crystal & symmetry & system & theory & remark & result \\
\hline
La2Ti2O7 & C2/m & (110) surface, 17.3 Å film & HISS & doubtful: it includes the strain energy of another functional's geometry & γ$_{surf}$ 0.85 J m-2 \\
KLiTlSb(11-20) surface & No. 160 & t$_{film}$ = 4.7 Å & HSE12 & - & computed E$_{gap}$ 1.48 eV \\
Ta$_{3}$Mo$_{3}$S$_{5}$NSe$_{6}$ & - & nanosheet, dopant pair: middle & HSE06 & doubtful: it includes the strain energy of another functional's geometry & defect–defect interaction energy (negative if attractive) -0.624 eV \\
ZrInSn2 & P4/mmm & - & LDA (VWN) & - & computed E$_{gap}$ 0.00 eV \\
Nb$_{3}$WC$_{4}$ & No. 166 & Ta at the W position, 1 out of 4 & PBEsol & - & substitution energy E$_{sub}$ -1.65 eV \\
ScHfTe$_{4}$ & No. 10 & - & rVV10 & - & electronic DOS in a window of about ±0.4 eV centered on the Fermi energy 0.422 states/eV per atom \\
AgAs$_{2}$ & No. 14 & Cd at the Ag position, 1 out of 8 & r2SCAN & - & substitution energy E$_{sub}$ 0.16 eV \\
Pd$_{2}$AgCu$_{3}$ & - & (101)-oriented film, ~8 Å thick ({310} of the parent cubic lattice) & PBEsol & - & lattice parameter along the a axis 3.000 Å; unit cell dimension b 9.358 Å; mean nearest-neighbor separation 2.537 Å; geometric thickness (center to center of the outermost atoms) 7.310 Å \\
GaS (gallium monosulfide) & No. 58 & P at the S position, 1 out of 16 & r2SCAN & - & lattice parameter along the a axis 5.422 Å; unit cell dimension b 9.101 Å; unit-cell edge length c 3.665 Å; average distance from the dopant site to its 3 nearest neighbors 2.332 Å; ΔV$_{atom}$/V$_{atom}$ -0.989 % \\
La$_{2}$Ag$_{3}$CuSn$_{4}$ & No. 115 & neutral Ag-on-Sn antisite (site 2 of 3), 30-atom supercell, referenced to the pure elements & PBEsol & - & defect formation enthalpy ΔH$_{f}$ 0.47 eV \\
YAgSeTe & Cmm2 & neutral Ag vacancy, 32-atom cell, from the pure elements & MACE-MPA-0+D3(BJ) (machine-learned potential) & - & defect formation enthalpy ΔH$_{f}$ 0.49 eV \\
Co2P2O7 & C2/m & Bi substituting for Co, 1 in 6 & r2SCAN & - & net magnetic moment of the simulation cell (spin only) 14 μ_B; highest spin moment of any atom 2.554 μ_B \\
YGaF6 & Fm-3m & (001) surface, 4.1 Å film & r2SCAN & - & γ$_{surf}$ 0.81 J m-2 \\
IrAl$_{3}$ & No. 136 & Pt at the Ir position, 1 out of 8 & vdW-DF2 & - & substitution energy E$_{sub}$ 0.62 eV \\
Nb12Pd3In & Pmmm & - & r2SCAN+SOC & - & electronic DOS in a window of about ±0.4 eV centered on the Fermi energy 1.032 states/eV per atom \\
Pt$_{2}$Ag$_{3}$ & No. 10 & - & r2SCAN & - & lattice parameter along the a axis 6.969 Å; unit cell dimension b 2.803 Å; unit-cell edge length c 8.684 Å \\